Computed values

HSE06 predicts that a silicon dangling bond with three oxygen back bonds near the interface between SiO2 and the polar surfaces of 4H-SiC (4.6 Å into the amorphous SiO2 from interface 1, the Si face, (0001), of 4H-SiC against SiO2, total charge 0, reaction: Si• + H2 → Si-H + H) (remark: one path at one site in one model; this method missed its lab check) has an energy of the initial state relative to the neutral dangling bond alone and H2 in the gas of 0.04 eV, an energy of the transition state relative to the neutral dangling bond alone and H2 in the gas of 0.50 eV, an energy of the final state relative to the neutral dangling bond alone and H2 in the gas of 0.33 eV and a reaction energy from separated reactants to separated products of 0.29 eV.
HSE06 predicts that a Ge dangling bond with mixed back-bonding (two O, one Ge) near GeO2-covered Ge(001), model 2 (1.1 Å into the amorphous GeO2 from interface 1, total charge 0, reaction: Ge• + H2 → Ge-H + H) (remark: one path at one site in one model; not checked against measurements) has an energy of the initial state relative to the neutral dangling bond alone and H2 in the gas of 0.15 eV, an energy of the transition state relative to the neutral dangling bond alone and H2 in the gas of 1.41 eV and a reaction energy from separated reactants to separated products of 1.30 eV.